Calculated properties

Crystal & System & Functional & Remark & Result \\
\hline
non-crystalline In–Ga–Zn oxide with [In]:[Ga]:[Zn] = 4:2:3 & O atom (bonded to 1 In, 1 Ga and 1 Zn; 2.93 Å from the defect) at an O vacancy with one H 2.7 Å away (charge -1; as H on metal; the missing O was bonded to 1 In, 1 Ga and 1 Zn; the metals nearest to the vacant site are Zn at 1.8 Å, In at 1.8 Å, In at 2.8 Å, In at 2.9 Å and Ga at 3.1 Å) & HSE06 on r2SCAN geometries & such values missed their lab check; a learned potential made the glass; metals trap two of the electrons, and in HSE06 such forms are almost never as stable as charge +1 & ¹⁷O C_Q 6.14 MHz \\
β-Si3N4(0001) with 6.0 NH2 and 6.0 NH per nm² & N atom (in C12H29N3Ta; bonded to C and Ta) of the adsorbed product of the step N-H* + Ta(NtBu)(NEt2)3 → N-Ta(NtBu)(NEt2)2* + HNEt2, coverage 0.67 per nm² & r2SCAN ΔSCF on r2SCAN+rVV10 geometries & its lab check passed, but had no case like this; the product may have lower forms & N 1s binding energy (referenced to the vacuum level of the adsorbate-free surface, calibrated to one measured line) 400.78 eV; N 1s relative binding energy (substrate line set to zero) 0.36 eV; N 1s initial-state shift vs. the substrate line 0.74 eV; core-hole screening contribution to the N 1s BE shift relative to the substrate signal -0.38 eV \\